Simulation summary

monoclinic ZrO2 (P21/c), Mg on Zr's site next to Si on Zr's site, charge -1, spin 1/2, about C1 symmetry, nucleus: Zr with 7 O at 2.04 to 2.30 Å, 2.15 Å from the atom with the most spin by PBEsol on HSE06 geometries (remark: this charge is never the stable one; the isotropic part is numerically unsure by about 3 MHz; the isotropic part lacks core polarization) → ⁹¹Zr Fermi contact term A$_{iso}$ 6.99 MHz